First-principles data

1. P at the (11-24)[1-100] symmetric tilt grain boundary in hcp Ru, substituting for Ru 1.2 Å from the boundary plane, one solute atom per 0.65 nm²: r2SCAN meta-GGA (remark: this method missed its lab check) segregation energy from a substitutional site in bulk Ru (negative if bound) -1.90 eV